{"compound": "orthorhombic Ag2Mg10Ba", "space_group": "Fmmm", "method": "r2SCAN meta-GGA", "defect-free London length λL calculated with r2SCAN, including the spin-orbit correction if any [nm]": 50, "intrinsic coherence length ξ0 (r²SCAN, SOC-corrected where applicable) [nm]": 5158, "λ⟨ω²⟩ (r2SCAN, with any SOC correction) [meV²]": 127, "Allen-Dynes logarithmic average frequency ωln (r2SCAN, any SOC correction included) [meV]": 14.0, "Bc(0 K) [mT]": 1}